First-principles data

Task: estimate the PET-OMat-S (machine-learned potential) result for Ge4SSeTe2 (R3m) (-1% biaxial strain in the (0001) plane).
Answer: softest optical mode frequency at q = 0 (negative if unstable) 40.60 cm-1